Computed values

According to LAK on r²SCAN geometries, an O atom (neighbours Ga at 1.84 Å (which has 4 O), Zn at 2.05 Å (5 O), In at 2.07 Å (3 O); 3.35 Å from the defect) at an O vacancy with one H 2.5 Å away (charge 0; as H on metal; the missing O was bonded to 1 In, 1 Ga and 1 Zn; the metals nearest to the vacant site are In at 2.0 Å, Zn at 2.2 Å, In at 2.6 Å, Ga at 3.1 Å and Zn at 3.1 Å) in amorphous InGaZnO4 with a low mass density of 5.24 g cm⁻³ (remark: not checked against measurements; a learned potential made the glass; this form is never the stable one in HSE06) has a ¹⁷O a_iso of -41.0 MHz, a ¹⁷O hyperfine tensor eigenvalue closest to zero of -31.7 MHz, an oxygen-17 principal hyperfine parameter A of intermediate magnitude of -32.2 MHz and a ¹⁷O HFC tensor principal value of greatest magnitude of -59.2 MHz. At the HSE06 on r²SCAN geometries level, an O atom (neighbours Ga at 1.85 Å (which has 4 O), Zn at 1.94 Å (4 O), Zn at 1.98 Å (4 O), Zn at 2.27 Å (3 O); 4.71 Å from the defect) at an O vacancy holding one H (charge 0; as H on metal; the missing O was bonded to 1 Ga and 3 Zn; nearest metals Zn at 1.9 Å, Zn at 2.1 Å, Ga at 2.1 Å, Zn at 3.0 Å and Ga at 3.3 Å) in amorphous Ga-Zn oxide (Ga:Zn = 1:1) (remark: not checked against measurements; a learned potential made the glass; the structure isn't a minimum in HSE06; it may ionize in a larger cell; this form is never the stable one in HSE06) shows a ¹⁷O a_iso of -126 MHz, a ¹⁷O hyperfine tensor eigenvalue closest to zero of -118 MHz, an oxygen-17 principal hyperfine parameter A of intermediate magnitude of -118 MHz and a ¹⁷O HFC tensor principal value of greatest magnitude of -141 MHz.